Computed values

Formula & Theory & Calculated largest gap near E$_F$ [eV] & Calculated highest occupied to lowest unoccupied eigenvalue gap [eV] \\
\hline
H$_4$NF Ih & r2SCAN+rVV10 & 6.450 & 6.450 \\